Calculated properties

Crystal & System & Functional & Remark & Result \\
\hline
ruthenium cluster (n = 4) on a bare ZrN(100) substrate & lowest-lying isomer found, unreacted with the support & RPBE & the same calculation in r2SCAN+rVV10 missed its lab check & binding energy per atom relative to isolated adatoms (positive = bound) 0.43 eV; energy per atom relative to the bulk metal 1.57 eV; E_bind per atom, free-atom reference (positive = stable) 4.41 eV; dissociation energy into adsorbed 2-atom and 2-atom clusters 0.67 eV \\
a 4-atom Pd cluster on Mo(110) & lowest form found, unreacted with the surface & r²SCAN+rVV10 & this method missed its lab check & binding energy per atom relative to isolated adatoms (positive = bound) 0.12 eV; reaction energy for cluster(N) → cluster(N−1) + isolated adatom, all adsorbed 0.19 eV; E_bind per atom, free-atom reference (positive = stable) 4.93 eV; dissociation energy into adsorbed 2-atom and 2-atom clusters 0.27 eV \\